Computed values

compound  symmetry  theory  remark  ΔEf [eV/atom]
rhombohedral MnFe2Pt  R-3m  BEEF-vdW  not the ground state  0.07
rhombohedral LuRhH6  R-3m  PBEsol+SOC  doubtful: it includes the strain energy of another functional's geometry  -0.39
Ta5Al  Cmmm  RPA@r²SCAN  -  -0.07
trigonal HgAlSCl  P3m1  r2SCAN  doubtful: it includes the strain energy of another functional's geometry  -1.08
monoclinic MgCu2SiSeTe3  Cm  MACE-MPA-0 (machine-learned potential)  -  -0.35
monoclinic HfZr3Zn2N2  Cm  PET-OMat-S (machine-learned potential)  -  -1.02
CuAgZnGeS4  I-4  r2SCAN  -  -0.52
tetragonal SrLiZn  P4/nmm  PBEsol  -  -0.08
tetragonal WPtAg  P4/nmm  PET-OMat-S (machine-learned potential)  -  -0.12
monoclinic In3YSb2Se6  Cm  rMS-RPBEl  doubtful: it includes the strain energy of another functional's geometry  -0.54
tetragonal Rb3Cd2Cl7  I4/mmm  PBEsol+SOC  doubtful: it includes the strain energy of another functional's geometry  -1.57
Hg3MgSe2Te2  R3m  optPBE-vdW  -  -0.34